Relaxed structures from a DFT study of these cases:
- solid TiZr(C5H11NO2)3(C3H7O)2 (C5H11NO2 has SMILES CN(CC[O-])CC[O-], C3H7O has SMILES CCC[O-]); molecular crystal, an ordered model of a disordered crystal
- gaseous TiZr(C5H11NO2)3(C3H7O)2 (C5H11NO2 has SMILES CN(CC[O-])CC[O-], C3H7O has SMILES CCC[O-]); an ordered model of a disordered crystal

They can include metastable forms, forms that only their symmetry keeps from distorting, and reference structures, such as a clean host or a free molecule. Many lattices were held, and may come from another functional.

The crystal (TiZr(C5H11NO2)3(C3H7O)2), relaxed in rev-vdW-DF2 with the lattice free:
{"group": "C2/c", "cell": {"a": 30.901, "b": 10.317, "c": 18.778, "beta": 115.72}, "sites": [["C", "8f", 0.0327, 0.3918, 0.1396], ["C", "8f", 0.045, 0.0096, 0.6381], ["C", "8f", 0.0473, 0.1997, 0.563], ["C", "8f", 0.0501, 0.0534, 0.7186], ["C", "8f", 0.0636, 0.1698, 0.3656], ["C", "8f", 0.0699, 0.2605, 0.9108], ["C", "8f", 0.0737, 0.4131, 0.7236], ["C", "8f", 0.0765, 0.481, 0.1685], ["C", "8f", 0.0808, 0.3535, 0.9797], ["C", "8f", 0.0971, 0.0142, 0.5694], ["C", "8f", 0.0975, 0.228, 0.334], ["C", "8f", 0.1109, 0.4695, 0.9778], ["C", "8f", 0.1366, 0.0736, 0.1268], ["C", "8f", 0.1679, 0.2209, 0.463], ["C", "8f", 0.1773, 0.2016, 0.3412], ["C", "8f", 0.1941, 0.3554, 0.6622], ["C", "8f", 0.2025, 0.1168, 0.5142], ["C", "8f", 0.2176, 0.3937, 0.8385], ["C", "8f", 0.2313, 0.1299, 0.9052], ["C", "8f", 0.2383, 0.3111, 0.7353], ["C", "8f", 0.2451, 0.3189, 0.1454], ["H", "8f", 0.0004, 0.4447, 0.3984], ["H", "8f", 0.007, 0.0114, 0.5936], ["H", "8f", 0.0189, 0.1638, 0.5063], ["H", "8f", 0.0259, 0.181, 0.3202], ["H", "8f", 0.0272, 0.3517, 0.1896], ["H", "8f", 0.0296, 0.0113, 0.2394], ["H", "8f", 0.0302, 0.2538, 0.5944], ["H", "8f", 0.0356, 0.1526, 0.7158], ["H", "8f", 0.0363, 0.3097, 0.105], ["H", "8f", 0.0369, 0.37, 0.6963], ["H", "8f", 0.0453, 0.1824, 0.9108], ["H", "8f", 0.0462, 0.3868, 0.9777], ["H", "8f", 0.0517, 0.314, 0.854], ["H", "8f", 0.058, 0.0911, 0.1436], ["H", "8f", 0.066, 0.2237, 0.4185], ["H", "8f", 0.0693, 0.041, 0.0201], ["H", "8f", 0.0717, 0.265, 0.5515], ["H", "8f", 0.0773, 0.4584, 0.7797], ["H", "8f", 0.0794, 0.4721, 0.618], ["H", "8f", 0.0864, 0.1978, 0.2723], ["H", "8f", 0.0917, 0.4743, 0.4229], ["H", "8f", 0.0974, 0.3356, 0.3358], ["H", "8f", 0.0994, 0.2996, 0.0357], ["H", "8f", 0.11, 0.4247, 0.1999], ["H", "8f", 0.1134, 0.0835, 0.5437], ["H", "8f", 0.1189, 0.4645, 0.5281], ["H", "8f", 0.121, 0.161, 0.1421], ["H", "8f", 0.1397, 0.2336, 0.4832], ["H", "8f", 0.1452, 0.4369, 0.9789], ["H", "8f", 0.1579, 0.1088, 0.0961], ["H", "8f", 0.1637, 0.1513, 0.2839], ["H", "8f", 0.1799, 0.3075, 0.3332], ["H", "8f", 0.1817, 0.4519, 0.6729], ["H", "8f", 0.1857, 0.3161, 0.468], ["H", "8f", 0.1964, 0.4665, 0.7945], ["H", "8f", 0.1982, 0.3707, 0.8741], ["H", "8f", 0.2046, 0.3707, 0.6129], ["H", "8f", 0.2096, 0.2755, 0.1081], ["H", "8f", 0.2116, 0.1364, 0.5771], ["H", "8f", 0.2136, 0.1644, 0.378], ["H", "8f", 0.2324, 0.1163, 0.2424], ["H", "8f", 0.2335, 0.2011, 0.9506], ["H", "8f", 0.2366, 0.1178, 0.5077], ["H", "8f", 0.24, 0.3991, 0.1799], ["H", "8f", 0.2465, 0.0675, 0.1229], ["H", "8f", 0.2481, 0.2786, 0.28], ["H", "8f", 0.2495, 0.4582, 0.063], ["N", "8f", 0.0755, 0.0914, 0.6126], ["N", "8f", 0.1459, 0.1748, 0.3801], ["N", "8f", 0.2223, 0.2759, 0.797], ["O", "8f", 0.075, 0.0386, 0.3848], ["O", "8f", 0.0997, 0.0499, 0.7708], ["O", "8f", 0.1085, 0.3172, 0.7401], ["O", "8f", 0.1123, 0.2033, 0.9144], ["O", "8f", 0.158, 0.2619, 0.6427], ["O", "8f", 0.165, 0.004, 0.1957], ["O", "8f", 0.1798, 0.0048, 0.9917], ["O", "8f", 0.1825, 0.1018, 0.8547], ["Ti", "8f", 0.1309, 0.0475, 0.8909], ["Zr", "8f", 0.1462, 0.1665, 0.7311]]}

A free molecule (21 C, 47 H, 3 N, 8 O, 1 Ti and 1 Zr atoms), relaxed in rev-vdW-DF2:
81
pbc="F F F"
H 2.539 -2.7 -2.034
H 3.907 -3.254 -3.029
H 2.367 -2.807 -3.805
H -1.994 -1.424 -5.29
H -0.709 -2.649 -5.203
H -0.295 -0.922 -5.145
H 2.778 0.936 -3.176
H 1.701 -0.287 -3.927
H -0.815 0.424 -3.032
H -2.543 -0.029 -3.178
H 4.926 -0.923 1.537
H 3.391 -1.192 2.397
H 2.712 4.06 -0.23
H 4.147 3.096 0.174
H -2.774 1.784 3.834
H -1.488 2.733 3.061
H -4.582 -2.371 1.115
H -4.679 -1.263 2.501
H -0.78 2.25 -1.633
H 0.388 3.285 -0.775
H 0.826 -2.802 0.221
H 1.713 -2.31 1.674
H 4.231 -0.866 -2.281
H 4.096 -0.956 -4.053
H -0.192 -1.964 -2.827
H -1.899 -2.443 -2.977
H 1.989 1.681 3.924
H 1.728 0.035 3.266
H 0.6 1.32 2.815
H 4.222 1.05 3.081
H 4.536 1.458 1.366
H 3.016 3.453 2.314
H 1.407 3.163 1.58
H -3.15 2.046 -1.587
H -4.207 3.099 -0.585
H -4.306 1.298 -0.452
H -1.154 -3.273 -0.429
H -2.879 -2.913 -0.237
H -2.152 -4.299 0.659
H -4.079 1.624 1.821
H -3.583 3.35 1.931
H -2.455 -1.697 3.226
H -3.048 -3.33 2.75
H -2 4.044 -0.321
H -1.148 3.496 1.151
H -0.304 -3.787 2.242
H -0.34 -2.161 3.002
O 1.654 -0.193 -1.879
O 3.22 -0.684 0.39
O 2.606 2.039 -0.698
O -1.683 -0.372 -1.334
O -1.547 0.735 2.517
O -3.546 -0.594 0.882
O 0.036 1.423 0.091
O 0.483 -0.847 0.842
C 3.063 -2.549 -2.989
C -1.032 -1.672 -4.813
C 2.392 -0.098 -3.08
C -1.572 -0.331 -2.727
C 3.881 -0.564 1.62
C 3.038 3.069 0.149
C -2.216 1.908 2.882
C -3.996 -1.631 1.703
C -0.426 2.551 -0.626
C 0.747 -2.206 1.151
C 3.541 -1.103 -3.109
C -1.155 -1.689 -3.291
C 1.655 1.107 3.037
C 3.869 0.903 2.04
C 2.465 2.857 1.556
C -3.633 2.152 -0.606
C -1.984 -3.27 0.287
C -3.22 2.31 1.791
C -2.797 -2.313 2.38
C -1.558 3.163 0.185
C -0.384 -2.699 2.042
N 2.492 1.418 1.867
N -2.603 2.14 0.451
N -1.677 -2.36 1.41
Ti 1.78 0.419 -0.175
Zr -1.555 -0.08 0.618

A free molecule (21 C, 47 H, 3 N, 8 O, 1 Ti and 1 Zr atoms), relaxed in rev-vdW-DF2:
81
pbc="F F F"
H -0.904 -2.328 -1.977
H -0.441 -3.645 -3.097
H -2.127 -3.081 -3.022
H -2.951 -4.558 2.111
H -3.68 -2.983 2.496
H -1.917 -3.11 2.304
H -1.374 0.284 -4.684
H -2.675 -0.653 -3.885
H -2.998 -1.47 -0.948
H -3.614 -1.098 0.683
H 2.595 1.988 -4.522
H 3.235 1.265 -3.029
H -1.204 4.785 -1.3
H -0.184 4.797 -2.751
H 1.905 1.681 3.98
H 1.107 2.787 2.843
H 0.831 -3.468 3.301
H 1.51 -2.136 4.263
H -2.687 1.272 0.4
H -2.11 2.911 0
H 1.555 -1.765 -1.895
H 2.759 -0.466 -1.918
H 0.288 -1.434 -4.052
H -1.007 -2.112 -5.058
H -4.01 -3.476 0.052
H -2.266 -3.724 -0.153
H 3.311 3.415 -0.218
H 3.248 1.73 -0.822
H 2.165 2.207 0.501
H 3.172 3.716 -2.66
H 1.515 3.784 -3.333
H 1.403 5.006 -0.912
H 0.5 3.824 0.088
H -3.089 0.135 2.47
H -2.844 0.884 4.082
H -2.015 -0.664 3.651
H 0.712 -3.218 -0.562
H 0.325 -3.625 1.122
H 1.89 -4.165 0.411
H -0.09 0.391 4.363
H -0.597 2.112 4.491
H 2.851 -1.302 2.486
H 3.028 -3.087 2.315
H -2.547 2.691 2.502
H -0.836 3.027 2.116
H 3.455 -2.403 -0.389
H 3.34 -0.808 0.43
O -1.291 0.185 -2.626
O 1.185 1.091 -3.301
O -0.899 2.943 -2.209
O -1.56 -1.236 0.502
O 1.44 0.877 2.115
O 0.076 -1.594 2.847
O -0.647 1.431 0.057
O 1.062 -0.089 -0.766
C -1.075 -2.751 -2.979
C -2.881 -3.477 1.917
C -1.59 -0.427 -3.864
C -2.837 -1.672 0.13
C 2.37 1.823 -3.45
C -0.424 4.21 -1.841
C 1.133 1.726 3.184
C 1.146 -2.402 3.246
C -1.852 1.987 0.548
C 2.035 -0.988 -1.269
C -0.781 -1.708 -4.055
C -3.019 -3.161 0.428
C 2.64 2.557 -0.427
C 2.211 3.169 -2.746
C 0.809 4.067 -0.941
C -2.357 0.308 3.271
C 1.139 -3.351 0.44
C -0.214 1.329 3.802
C 2.316 -2.237 2.263
C -1.637 2.277 2.026
C 2.76 -1.597 -0.076
N 1.614 2.927 -1.415
N -1.199 1.042 2.728
N 1.762 -2.092 0.896
Ti -0.059 1.286 -1.878
Zr 0.088 -0.369 1.168
